Calculated properties

- silicon-rich hydrogenated amorphous silicon nitride (SiN:H) with 13% H (modelled as Si52N56H16), reaction Si-N + HCl → Si-Cl + H-N of one molecule with one Si-N bond, at one 1.78 Å bond picked for a low transition state, with the attacked Si bonded to 3 N and 1 Si, and the leaving N to 3 Si at angles of 103° and 113° to the bond, in the product: r2SCAN+rVV10 (remark: the glass is a bond-switching model; the attacked bond doesn't fully break) interatomic distance from the attacked Si center to the leaving-group N 2.05 Å, d(Si–Cl) between the attacked atom and the Cl from the molecule 2.22 Å, distance of the transferred hydrogen atom from the molecule's chlorine atom 2.33 Å, separation between the departing nitrogen and the hydrogen being transferred 1.04 Å
- gaseous Si(CH3)2(N(CH3)2)(OC(CH3)(O)): ωB97X-D3(BJ) dipole moment 1.59 D